First-principles data

1. CrAu4 (I4/m), (110) surface, 4.6 Å film: GGA-PBE vacuum work function 5.1 eV
2. Ga3PSb2 (I-4m2), (100) surface, 6.3 Å film: GGA-PBE (remark: doubtful) vacuum work function 4.6 eV
3. (010) AgGaSeTe surface (Cm, #8), 7.9 Å thin film: LDA (remark: doubtful: the cells may differ in a second way, such as a distortion that only some of them made, so their differences needn't come from the stated change) vacuum work function 4.6 eV
4. (110) B2 W0.5Mo0.5 surface, 17.8 Å thin film: LDA vacuum work function 5.1 eV
5. In2Sn, thin (001)-oriented layer, t_film ≈ 7 Å, surface ∥ parent {110}_tet: RPBE vacuum work function 3.9 eV
6. Hf3TaTeSe7, freestanding sheet: GGA-PBE (remark: doubtful) vacuum work function 4.9 eV
7. (110) LaNiSi surface (I4_1md, #109), 7.3 Å thin film: GGA-PBEsol vacuum work function 3.4 eV
8. PtCu2Al2, thin (001)-oriented layer, t_film ≈ 13 Å, surface ∥ parent {110}_tet: AM05 vacuum work function 3.5 eV